Computed values

When a (100)-oriented surface of calcium palladium silicide (CaPd₂Si₂) (space group I4/mmm) (8.3-Å-thick slab) is calculated with PET-OMAD-S (machine-learned potential), the surface energy γ is 1.19 J m⁻².
We ran PET-OMat-S (machine-learned potential) on a (100)-oriented surface of TiFe₃Co₂ intermetallic (space group Cmmm) (4.0-Å-thick slab) and found that its surface energy γ is 2.25 J m⁻².
We ran PET-OMat-S (machine-learned potential) on a (10-10)-oriented hexagonal close-packed Tc surface (14.1-Å-thick slab) and found that its surface energy γ is 2.55 J m⁻².
When the (100) surface of BaBiO2Cl (space group Cmcm) (11.6 Å film) is calculated with r2SCAN, the surface energy γ is 0.89 J m⁻².
When a (010)-oriented surface of niobium tungsten molybdenum carbide (NbWMoC₃) (space group Amm2) (8.9-Å-thick slab) is calculated with PBE, the surface energy γ is 3.03 J m⁻².
We ran Stillinger-Weber (force field) on a (11-20)-oriented Cd₃S₂Se surface (space group P3m1) (8.5-Å-thick slab) and found that its surface energy γ is 0.86 J m⁻².
We ran PBEsol on a (010)-oriented alpha-Bi₂O₃ surface (space group P2₁/c) (16.2-Å-thick slab) and found that its surface energy γ is 0.38 J m⁻².
When a (110)-oriented surface of LiCdPtSn intermetallic (space group F-43m) (4.6-Å-thick slab) is calculated with r2SCAN, the surface energy γ is 0.73 J m⁻².
When a (111)-oriented surface of palladium selenide (PdSe₂) (space group Pa-3) (7.3-Å-thick slab) is calculated with SevenNet-0 (machine-learned potential), the surface energy γ is 0.23 J m⁻².
We ran PBEsol on a (110)-oriented zinc-blende InN surface (10.6-Å-thick slab) and found that its surface energy γ is 1.45 J m⁻².
When a (110)-oriented surface of NiIr intermetallic (space group P4/mmm) (15.1-Å-thick slab) is calculated with SevenNet-0 (machine-learned potential), the surface energy γ is 2.35 J m⁻².
When a (100)-oriented surface of lautite (CuAsS) (11.4-Å-thick slab) is calculated with PBE, the surface energy γ is 0.33 J m⁻².